Computed values

Zn [P63/mmc] was studied in r2SCAN+rVV10, where its bulk modulus equals 84 GPa. In experiments on Zn (hexagonal, P63/mmc), the bulk modulus is 70 GPa.
ReB2-type WB2 was studied in r2SCAN meta-GGA, where its density equals 11.94 g/cm³, its energy above competing phases equals -35 meV/atom, its cohesive energy equals 7.14 eV/atom and its states at Fermi level equals 0.11 per eV per atom. In the lab, WB2 (phase not stated) shows a density of 13 g/cm³.
Within r2SCAN+rVV10, the (0001) surface plane of Cu4LaBa2 [R-3m] is found to have a surface energy of 0.34 J/m².
Within r2SCAN meta-GGA, Ti2BiNaO6 [I4mm] is found to have a density of 5.57 g/cm³, an energy above competing phases of 15 meV/atom and a cohesive energy of 5.62 eV/atom. When Na0.5Bi0.5TiO3 (alloy, rhombohedral perovskite, R3c) is measured, the density is 6.01 g/cm³ (ceramic, X-ray density, powder XRD Rietveld).
The (201) surface of SrCd3GeS6 [Cc] was studied in r2SCAN meta-GGA, where its surface energy equals 0.45 J/m².
Within r2SCAN+rVV10, ordered NaIn0.5Ga0.5Ge2N4 [P-4] is found to have a calculated band gap of 1.79 eV.
Ca2PbZrO6 [P-1] was studied in r2SCAN meta-GGA, where its mean linear thermal expansion at 300 K in the full quasi-harmonic approximation by r2SCAN equals 8.0 10⁻⁶/K and its share of the positive part of the expansion at 300 K that modes with a negative Grüneisen parameter cancel, by r2SCAN equals 0.00 %.
MgAs2 [I4122] was studied in r2SCAN+rVV10, where its density equals 4.04 g/cm³, its energy above competing phases equals 48 meV/atom and its cohesive energy equals 3.06 eV/atom.
Sc2O3 [C2/m] was studied in r2SCAN+rVV10, where its density equals 3.84 g/cm³ and its cohesive energy equals 7.21 eV/atom. When Sc2O3 (Ia-3) is measured, the density is 3.864 g/cm³ (powder, given as specific gravity) and the cohesive energy is 7.07 eV per atom (heats of formation).
Within r2SCAN meta-GGA, PtCuS2 [Pmmm] is found to have an energy of formation of -0.34 eV per atom.
Co6AlGe [P4/mmm] was studied in r2SCAN meta-GGA, where its spin polarisation of the current, negative for the minority spin equals 91 %, its lowest plasma frequency of any direction equals 5.65 eV, its highest plasma frequency of any direction equals 6.01 eV, its resistivity times mean free path equals 11.4 10⁻¹⁶ Ω m², its resistivity times mean free path, along the best axis equals 11.2 10⁻¹⁶ Ω m² and its resistivity times mean free path, along the worst axis equals 11.9 10⁻¹⁶ Ω m².
La23TcO47F [Pm] was studied in r2SCAN meta-GGA, where its bulk modulus equals 120 GPa.
Within r2SCAN meta-GGA, Al2IrO6 [P42/mnm] is found to have an elongation of the equilibrium shape of 1.81, a flatness of the equilibrium shape of 1, a mean surface energy of the equilibrium shape of 1.25 J/m² and a formation energy of a 5 nm particle of -2.027 eV per atom.
Nb6Ta3CuBa6Rb2O30 [P2/m] was studied in r2SCAN meta-GGA, where its energy of formation equals -3.02 eV per atom.
Within r2SCAN meta-GGA, BPH [Cm] is found to have a net moment of 0.00 μB per atom.
ordered Ba0.5Ca0.5H2 [P-1] was studied in a fit to the RPA's screening (on r2SCAN's bands), where its inverse range of the screening equals 1.22 Å⁻¹.
Within r2SCAN meta-GGA, PtZr3 [Pm-3n] is found to have a volume of 20.1 Å³ per atom.
Within r2SCAN meta-GGA, ordered ZnSe0.5S0.5 [R3m] is found to have a density of 4.75 g/cm³, an energy above competing phases of 13 meV/atom and a cohesive energy of 3.01 eV/atom.
Within G0W0@r2SCAN (with r2SCAN's spin-orbit coupling added), Ge2O6Te [P31m] is found to have a calculated least direct gap by G0W0 with spin-orbit coupling of 3.41 eV and a calculated excess of the least direct gap over the band gap by G0W0 with spin-orbit coupling of 0.03 eV.
In2HgIr [P42/mnm] was studied in r2SCAN+rVV10, where its bulk modulus equals 106 GPa.
Within r2SCAN+rVV10, the (100) surface plane of Ru3Zr4FeTe4 [P-43m] is found to have a semilocal ionisation energy of 3.81 eV and a semilocal electron affinity of 2.60 eV.
Within r2SCAN meta-GGA, the (201) surface of ZrRuB [Pmma] is found to have a work function of 4.11 eV.
The (11-20) surface plane of Sn7Ge24TcTe32 [R3m] was studied in r2SCAN+rVV10 (remark: perhaps lowered by a distortion), where its surface energy equals 0.47 J/m².
The (01-12) surface plane of Re5WSc3 [R-3m] was studied in r2SCAN meta-GGA, where its surface energy equals 2.84 J/m².